First-principles data

We ran r2SCAN+rVV10 on PtTeSe3S [P1] and found that its shear modulus (Hill average) is 16.84 GPa, its Young's modulus (Hill average) is 43.62 GPa, its energy of mixing from PtTeSe4 and PtTeS4 in the C2/m structure is 1.530 meV/atom and its Poisson's ratio (Hill average) is 0.295.
We ran PET-OMat-S (machine-learned potential) on Mo2Pd3 [No. 139] and found that its shear modulus (Hill average) is 85.40 GPa, its Young's modulus (Hill average) is 224.3 GPa, its elastic constant C11 is 361.6 GPa, its elastic constant C12 is 74.03 GPa, its elastic constant C13 is 161.5 GPa and its elastic constant C33 is 286.6 GPa.
We ran PET-OMat-S (machine-learned potential) on ordered V3Mo0.5W0.5Mn4 [No. 69] and found that its shear modulus (Hill average) is 114.0 GPa, its Young's modulus (Hill average) is 292.9 GPa, its highest zone-centre vibration of the computed cell is 304.6 cm⁻¹, its energy of mixing from V3WMn4 and V3MoMn4 in the Pmmm structure is 0.434 meV/atom, its Poisson's ratio (Hill average) is 0.285 and its longitudinal speed of sound in a polycrystal is 6.615 km/s.
When MnPdS2 [No. 166] is calculated with MACE-MPA-0 (machine-learned potential), the shear modulus (Hill average) is 28.64 GPa, the Young's modulus (Hill average) is 77.10 GPa, the elastic constant C11 is 100.3 GPa, the elastic constant C12 is 40.63 GPa, the elastic constant C13 is 72.93 GPa and the elastic constant C33 is 293.4 GPa.
We ran MACE-MPA-0 (machine-learned potential) on half-Heusler BiNiZr and found that its shear modulus (Hill average) is 48.73 GPa, its Young's modulus (Hill average) is 128.4 GPa, its elastic constant C11 is 205.8 GPa, its elastic constant C12 is 73.11 GPa, its elastic constant C44 is 39.58 GPa and its Poisson's ratio (Hill average) is 0.318.
When PdNi2Si2 [P4/mbm] is calculated with PET-OMat-S (machine-learned potential), the shear modulus (Hill average) is 67.68 GPa, the Young's modulus (Hill average) is 181.0 GPa, the elastic constant C11 is 291.9 GPa, the elastic constant C12 is 135.9 GPa, the elastic constant C13 is 140.9 GPa and the elastic constant C33 is 254.5 GPa.
We ran PET-OMat-S (machine-learned potential) on AgAuCaY [No. 216] and found that its shear modulus (Hill average) is 22.62 GPa, its Young's modulus (Hill average) is 60.02 GPa, its elastic constant C11 is 78.88 GPa, its elastic constant C12 is 47.20 GPa, its elastic constant C44 is 28.72 GPa and its Poisson's ratio (Hill average) is 0.327.
We ran CHGNet 0.3.0 (machine-learned potential) on wurtzite CdO [P63mc] and found that its shear modulus (Hill average) is 15.21 GPa, its Young's modulus (Hill average) is 43.28 GPa, its elastic constant C11 is 110.2 GPa, its elastic constant C12 is 89.44 GPa, its elastic constant C13 is 78.91 GPa and its elastic constant C33 is 122.5 GPa.
When BiLa3Sb3Y [No. 38] is calculated with PET-OMat-S (machine-learned potential), the shear modulus (Hill average) is 25.57 GPa, the Young's modulus (Hill average) is 65.59 GPa, the highest zone-centre vibration of the computed cell is 145.7 cm⁻¹, the energy of mixing from La3YSb4 and La3YBi4 in the Cmmm structure is 0.275 meV/atom, the Poisson's ratio (Hill average) is 0.283 and the longitudinal speed of sound in a polycrystal is 3.592 km/s.
When Co4FeNi3 [No. 160] is calculated with MACE-MPA-0 (machine-learned potential), the shear modulus (Hill average) is 88.13 GPa, the Young's modulus (Hill average) is 229.0 GPa, the elastic constant C11 is 339.4 GPa, the elastic constant C12 is 130.5 GPa, the elastic constant C13 is 99.65 GPa and the elastic constant C33 is 370.5 GPa.
We ran PET-OMat-S (machine-learned potential) on MnPt2Sn4 [No. 166] and found that its shear modulus (Hill average) is 28.31 GPa, its Young's modulus (Hill average) is 75.82 GPa, its elastic constant C11 is 101.5 GPa, its elastic constant C12 is 58.64 GPa, its elastic constant C13 is 64.87 GPa and its elastic constant C33 is 138.5 GPa.
We ran EAM (force field) on Cu5Pt7 [No. 25] and found that its shear modulus (Hill average) is 55.32 GPa, its Young's modulus (Hill average) is 152.1 GPa and its Poisson's ratio (Hill average) is 0.375.
When CoGe2Si2W [No. 123] is calculated with PET-OMat-S (machine-learned potential), the shear modulus (Hill average) is 72.02 GPa, the Young's modulus (Hill average) is 188.2 GPa, the elastic constant C11 is 242.7 GPa, the elastic constant C12 is 131.0 GPa, the elastic constant C13 is 105.9 GPa and the elastic constant C33 is 288.0 GPa.
We ran GGA-PBEsol on GeO4V [No. 109] and found that its shear modulus (Hill average) is 116.5 GPa, its Young's modulus (Hill average) is 300.6 GPa, its elastic constant C11 is 459.1 GPa, its elastic constant C12 is 25.05 GPa, its elastic constant C13 is 196.3 GPa and its elastic constant C33 is 425.9 GPa.
We ran PBE0-1/3 on AsAuBa2 [No. 225] and found that its shear modulus (Hill average) is 23.32 GPa, its Young's modulus (Hill average) is 58.02 GPa, its Poisson's ratio (Hill average) is 0.244, its longitudinal speed of sound in a polycrystal is 3.109 km/s, its transverse speed of sound in a polycrystal is 1.809 km/s and its elastic Debye temperature is 188.5 K.
We ran EAM (force field) on Fe3CoPt4 [P4/mmm] and found that its shear modulus (Hill average) is 59.67 GPa, its Young's modulus (Hill average) is 164.1 GPa, its elastic constant C11 is 325.6 GPa, its elastic constant C12 is 148.3 GPa, its elastic constant C13 is 198.0 GPa and its elastic constant C33 is 235.3 GPa.